{"compound": "diamond cubic silicon", "system": "substitutional Au atom next to the O interstitial, charge 0, spin 1/2, about Cs symmetry, nucleus: Si with 1 O at 1.62 Å, 2 Si at 2.33 Å and 1 Au at 2.42 Å, 3.99 Å from the atom with the most spin", "method": "r2SCAN on HSE06 geometries", "local spin population from Voronoi analysis [electrons]": 0.009}